DFT results

* methylated amorphous SiO2 with 2.8 Si-CH3/nm² and 1.4 OH/nm² (model of SiOCH), bis(2,4-dimethylpentadienyl)ruthenium adsorbed, 1.45 nm² supercell: ωB97M-V//r2SCAN+rVV10 (remark: not checked against measurements; one patch of a glass that a learned potential made; the slab may have a lower form) E_ads of the molecule (negative = bound) -1.08 eV